Calculated properties

amorphous SiO₂ surface at a coverage of 4.1 Si-CH₃ groups per nm², O atom (in OH; bonded to H, and to Si of the surface) of reacted OH (bonded to the surface, from which CH3 came loose), coverage 0.69 per nm²
functional: PBEsol ΔSCF on r2SCAN+rVV10 geometries
remark: not checked against measurements; one small patch, and a learned potential made the glass; other products may be lower
O 1s core-level shift with respect to O bound to 2 H atoms in gaseous H₂O: -2.21 eV

amorphous 2:3:1 indium-gallium-zinc oxide, Ga atom (bonded to 4 O at 1.83 to 1.90 Å), defect-free, quenched sample 2
functional: r2SCAN with semicore states
remark: such values missed their lab check; a learned potential made the glass
nuclear quadrupole coupling constant C_Q of ⁷¹Ga: 11.4 MHz

tantalum monophosphide in I4₁md, free-standing 0.43 nm thick (112) film, 4 atomic layers, unlike faces with the top one Ta-terminated, 300 K, current along [11-1]
functional: RPBE on rescaled r2SCAN geometries
remark: not checked against measurements; very sensitive to the Fermi level
G_ball/W: 0.308 G₀/nm
area-specific ballistic conductance G_bal/A: 0.0545 ×10¹⁵ S/m²
ballistic G/A as a fraction of the bulk value: 1.76
CRTA conductivity divided by the bulk value at identical τ: 1.32

the reaction Mo(CH2CHCHCH2)* → Mo* + CH2CHCHCH2* on Mo(110)
functional: harmonic transition-state theory on RPBE//rev-vdW-DF2
log10 of the rate constant of the forward reaction in s⁻¹ at 200 °C: 7.0
log10 of the rate constant of the forward reaction in s⁻¹ at 300 °C: 8.2
log10 of the rate constant of the forward reaction in s⁻¹ at 400 °C: 9.0
log10 of the reverse rate coefficient in s⁻¹ per surface site at 300 °C, for unit coverages of the reacting species: 7.7

BCl adsorbed on B-precovered Ru(0001) with 23.6 B atoms per nm², 1.02 nm² cell
functional: RPBE//rev-vdW-DF2
remark: the same calculation in rev-vdW-DF2 missed its lab check on clean surfaces; the surface itself rearranges; the layer has a lower arrangement that the search missed; the search may have missed a lower arrangement of the layer
E_form (ref. BH₃(g), HCl(g), H₂(g)): -2.23 eV
adsorption energy difference from the bare surface (positive if weaker): -0.17 eV

MoO₂Cl₂(ads) → MoO₂Cl(ads) + Cl(ads) on tetragonal MoSi₂(112) (Si termination, Cl precoverage 4.8 nm⁻²), 1.24 nm² cell
functional: optB88-vdW//rev-vdW-DF2
remark: the same calculation in rev-vdW-DF2 missed its lab check on clean surfaces' barriers; the surface itself rearranges; the layer rearranges into a higher form than its reference, and a lower one may exist
activation barrier relative to the adsorbed reactant: 0.26 eV
apparent activation barrier, referenced to the gas-phase reactant: -1.36 eV
ETS(covered) − ETS(clean), both relative to the gas phase: 1.44 eV

amorphous InGaZnO4 (cooled at 270 K/ps), interstitial H (charge 0; as H on metal; nearest metals Zn at 1.7 Å, Zn at 1.7 Å, Zn at 2.6 Å, Zn at 2.7 Å and Zn at 3.0 Å)
functional: LAK on r2SCAN geometries
remark: not checked against measurements; a learned potential made the glass; this form is never the stable one in HSE06
rms width of the whole ESR spectrum from In, Ga and H hyperfine coupling: 9.7 mT
rms width of the whole ESR spectrum from In, Ga and H hyperfine coupling with the dominant nucleus omitted: 3.2 mT
spin PR (fraction of the ~170-atom supercell): 0.048

polar orthorhombic (Pca21) Hf0.5Zr0.5O2 with Al on 6.25% of the cation sites, Ce on 3.12% of the cation sites and compensating vacancies on 1.56% of the O sites, stress-free, one quasi-random Zr15Hf14Al2CeO63 cell, uniform polarization reversal through the tetragonal structure
functional: r2SCAN+rVV10
remark: not checked against measurements; the tetragonal structure is distorted
energy barrier for polarization reversal: 34.9 meV per formula unit
end-point energy difference of the switching path (final minus initial) at fixed dopant arrangement: 18.1 meV per formula unit
half of the polarisation reversal 2P_s along the c-axis: 45.6 μC/cm2